Simulation summary

crystal; system; theory; remark; potential energy referenced to the undisturbed surface and a distant projectile [eV]
β-phase Si3N4(0001) functionalized with 6.0 NH2 nm⁻² and 6.0 NH nm⁻²; one impact of a neutral 50 eV Ar atom, incident along the normal, aimed at a point 0.1 Å from the highest Si atom, on a line that passes 0.52 Å from H 0.9 Å above the top and 0.98 Å from N at the top, slab at 0 K, at the moment of the greatest force on the projectile; r²SCAN; "not checked against measurements; one trajectory, not a mean"; 23.57
Si(100)-(2×1), with one H on each dimer atom; one impact of a neutral 50 eV Ar atom, incident at 75° from the normal, on a line that passes 1.98 Å from H 1.4 Å above the top and 1.01 Å from H 1.4 Å above the top, slab at 0 K, at the moment of the greatest force on the projectile; PBEsol on r2SCAN geometries; "not checked against measurements; one trajectory, not a mean"; 2.25